Crystal; System; Theory; ¹⁴N quadrupole coupling constant e²qQ/h [MHz]; ∫(ρ↑ − ρ↓) dV over the atom's Voronoi cell [electrons]
2H-aluminum nitride; vacancy-Ga pair (V_Al–Ga_Al), charge -2, spin 1/2, about Cs symmetry, nucleus: N with 3 Al at 1.79 to 1.80 Å, 3.48 Å from the atom with the most spin, mean of 2 alike; r2SCAN on HSE06 geometries; -0.42; 0.045